Q: What does rev-vdW-DF2 give for SiH4 adsorbed on Si-terminated tetragonal MoSi2(112) precovered with 4.0 N(CH3)2 per nm² (1.24 nm² cell)?
A: The Si-H bond length within the adsorbate is 1.49 Å.

Task: estimate the rev-vdW-DF2 result for SiH3Cl* on Si-terminated NiSi2(111).
Answer: Si-H bond length within the adsorbate 1.49 Å and Si-Cl bond length within the adsorbate 2.08 Å

Q: What does rev-vdW-DF2 give for cyclo[C(CH2CH3)(SiH)CHCHCHCH] adsorbed on Ni/Si-terminated NiSi(010) (axes b < a < c)?
A: The Si-H bond length within the adsorbate is 1.50 Å.

Q: What does rev-vdW-DF2 give for SiHOC(CF3)(CHC(CF3)(O))* on Ir(111)?
A: The Si-H bond length within the adsorbate is 1.49 Å and the longest C-F bond length within the adsorbate is 1.37 Å.

Q: What does rev-vdW-DF2 give for cyclo-C(CH3)N(CH3)SiHN(CH3)_ads at the Co(0001) surface?
A: The Si-H bond length within the adsorbate is 1.51 Å.

Q: What does rev-vdW-DF2 give for Ni-terminated δ-Ni2Si(100) (axes b < a < c) with adsorbed cyclo[C(CH2CH3)(SiH2)CHCHCHCH]?
A: The Si-H bond length within the adsorbate is 1.66 Å.

Q: What does rev-vdW-DF2 give for SiH3Cl adspecies on the Si-terminated (011) surface of PtSi (cell axes b < a < c)?
A: The Si-H bond length within the adsorbate is 1.49 Å and the Si-Cl bond length within the adsorbate is 2.08 Å.